Computed values

| crystal | case | theory | remark | result |
|---|---|---|---|---|
| bare Ru(0001) | reaction Ru(EtCp)2 → C14H17Ru* + H* (by C-H scission; Ru(EtCp)2 = bis(ethylcyclopentadienyl)ruthenium) at a full inhibitor layer of benzenethiol (bound by PhSH → C6H5S* + ½ H2; 1.9 per nm²), 1.57 nm² cell | optB88-vdW//r²SCAN+rVV10 | not checked against measurements; the inhibitors move aside, over an unknown barrier | transition-state level, with the zero of energy at the separated reactants 0.38 eV; activation energy E_a referenced to the adsorbed state 1.30 eV; shift of the transition-state energy by the inhibitor, inhibited less uninhibited surface, each at its best site 2.05 eV; adsorbed-product state energy with respect to the isolated reactants 0.13 eV |
| chlorinated monoclinic HfO2(-111) slab with a terminal Cl density of 2.3 nm⁻² and a bridging Cl density of 6.9 nm⁻² | reaction Cl* + Hf(MeCp)2Me(OMe) → OMe* + Hf(MeCp)2MeCl (Hf(MeCp)2Me(OMe) = methoxo(methyl)bis(methylcyclopentadienyl)hafnium), 1.31 nm² of surface per supercell | ωB97M-V//r²SCAN+rVV10 | r2SCAN+rVV10 missed its lab check on barriers; includes the strain of a crowded layer | activation energy E_a referenced to the adsorbed state 1.84 eV; transition-state level, with the zero of energy at the separated reactants 0.95 eV |
| TiN(111), with a full layer of O in the places of the next N, and H on one O in three | reaction C5H13O2Si* + H2 → C5H14O2Si + H* at a full inhibitor layer of trimethoxy(propyl)silane (bound by Si(nPr)(OMe)3 + H* → SiC5H13O2* + CH4O; 1.8 per nm²), 1.62 nm² cell | optB88-vdW//r²SCAN+rVV10 | r2SCAN+rVV10 missed its lab check on layers' densities and losses; a lower path may exist | activation energy E_a referenced to the adsorbed state 2.91 eV; transition-state level, with the zero of energy at the separated reactants 2.76 eV |
| bare Cu(111) | reaction [C4H3S]* + HfCp(NMe2)3 → NMe2* + [C4H3S]Hf(C5H5)(NMe2)2* (HfCp(NMe2)3 = (cyclopentadienyl)tris(dimethylamido)hafnium) at a full inhibitor layer of thiophene (bound by thiophene → C4H3S* + ½ H2; 4.7 per nm²), less one molecule per cell,, 1.48 nm² cell, gas at 10 Pa | transition-state theory on r²SCAN+rVV10 | not checked against measurements; from a constrained structure, not a true saddle; the final products' energy is unknown; with estimated vibrations | base-10 logarithm of the per-site net rate in s⁻¹ at 150 °C, assuming no competing reactions -22.9; base-10 logarithm of the per-site net rate in s⁻¹ at 250 °C, assuming no competing reactions -19.0; base-10 logarithm of the per-site net rate in s⁻¹ at 350 °C, assuming no competing reactions -16.3 |
| amorphous SiO2 with 4.1 OH/nm² | reaction O-H* + Mo(MeCp)(CO)2(NO) → O-Mo(CO)2(NO)* + MeCpH (Mo(MeCp)(CO)2(NO) = dicarbonyl(methylcyclopentadienyl)(nitrosyl)molybdenum) at a full inhibitor layer of bis(dimethylamino)dimethylsilane (bound by SiMe2(NMe2)2 + H* → SiC4H12N* + C2H7N; 2.1 per nm²), less one molecule per cell,, at a gas pressure of 10 Pa, in a 1.45 nm² simulation cell | transition-state theory on rev-vdW-DF2//r²SCAN+rVV10 | not checked against measurements; a higher saddle may lie on the way; an unconfirmed saddle; one patch of a glass that a learned potential made; the reference layer relaxed to a lower form; the slab has a lower form; with estimated vibrations | base-10 logarithm of the per-site net rate in s⁻¹ at 150 °C, assuming no competing reactions -16.6; base-10 logarithm of the per-site net rate in s⁻¹ at 250 °C, assuming no competing reactions -13.8; base-10 logarithm of the per-site net rate in s⁻¹ at 350 °C, assuming no competing reactions -11.9 |
| bare (110) face of molybdenum | reaction MoCl5 → MoCl4* + Cl* at a full inhibitor layer of pinacolborane (bound by HBpin → BC6H12O2* + ½ H2; 2.6 per nm²), at a gas pressure of 10 Pa, in a 1.54 nm² simulation cell | transition-state theory on r²SCAN+rVV10 | not checked against measurements; each molecule is taken to wait as the bound ion; from a constrained structure, not a true saddle; the adsorbed precursor is ionized, so this holds only at about one per cell; the top may be a constrained point on the way into the layer; with estimated vibrations | activation energy for reaction out of the adsorbed state from the Arrhenius equation at 400 °C 1.36 eV; log10 of the frequency factor for reaction of the adsorbed molecule in s⁻¹ at 400 °C 12.4; log10 k_fwd (k_fwd in s⁻¹, adsorbed reactant) at 400 °C 2.2 |
| a-Al2O3 surface covered with fluorine at 7.2 atoms/nm² | methoxo(methyl)bis(methylcyclopentadienyl)hafnium adsorbed, at a gas pressure of 10 Pa, in a 2.22 nm² simulation cell | transition-state theory on rev-vdW-DF2//r²SCAN+rVV10 | not checked against measurements; one patch of a glass that a learned potential made; the slab has a lower form | log10 of the equilibrium fractional coverage of the molecular (non-dissociated) precursor state at 250 °C, ignoring its reactions 0.0 |
| disordered RuO2 layer on Ru(0001), with 3.8 OH per nm² (a model of ruthenium's native oxide) | reaction [C4H9S]* + HfCl4 → Cl* + [C4H9S]HfCl3 at a full inhibitor layer of butanethiol (bound by BuSH + OH* → C4H9S* + H2O; 3.8 per nm²), less one molecule per cell,, 1.57 nm² cell, gas at 10 Pa | transition-state theory on optB88-vdW//r²SCAN+rVV10 | not checked against measurements; from a constrained structure, not a true saddle; its electronic state is in doubt; one patch of a glass that a learned potential made; the reference layer relaxed to a lower form; with estimated vibrations | log10 k_fwd (k_fwd in s⁻¹, adsorbed reactant) at 250 °C 7.9 |